Simulation summary

lanthanum nickel gallium silicide (LaNi2GaSi) [P4/nmm] | DFT-r2SCAN | optical reflectivity R at 450 nm 41 % | optical reflectivity R at 550 nm 51 % | optical reflectivity R at 633 nm 54 % | optical reflectivity R at 650 nm 55 %
intermetallic BaPd3Bi [Imma] | r2SCAN+rVV10 | optical reflectivity R at 450 nm 48 % | optical reflectivity R at 550 nm 50 % | optical reflectivity R at 633 nm 51 % | optical reflectivity R at 650 nm 51 %
barium iron carbide (BaFe2C2) [I4/mmm] | DFT-r2SCAN | optical reflectivity R at 450 nm 31 % | optical reflectivity R at 550 nm 42 % | optical reflectivity R at 633 nm 52 % | optical reflectivity R at 650 nm 53 %
intermetallic Sr2PdGa5 [Cmcm] | DFT-r2SCAN | optical reflectivity R at 450 nm 57 % | optical reflectivity R at 550 nm 60 % | optical reflectivity R at 633 nm 58 % | optical reflectivity R at 650 nm 59 %
calcium iron copper carbide (CaFeCuC) [P4/nmm] | DFT-r2SCAN | optical reflectivity R at 450 nm 45 % | optical reflectivity R at 550 nm 44 % | optical reflectivity R at 633 nm 50 % | optical reflectivity R at 650 nm 51 %
intermetallic CaYZn2 [P4/mmm] | DFT-r2SCAN | optical reflectivity R at 450 nm 48 % | optical reflectivity R at 550 nm 48 % | optical reflectivity R at 633 nm 45 % | optical reflectivity R at 650 nm 45 %
ruthenium rhodium copper germanide (RuRhCuGe) [F-43m] | DFT-r2SCAN | optical reflectivity R at 450 nm 49 % | optical reflectivity R at 550 nm 50 % | optical reflectivity R at 633 nm 49 % | optical reflectivity R at 650 nm 50 %
Ag4SF3 [P2/c] | DFT-r2SCAN | optical reflectivity R at 450 nm 17 % | optical reflectivity R at 550 nm 16 % | optical reflectivity R at 633 nm 16 % | optical reflectivity R at 650 nm 15 %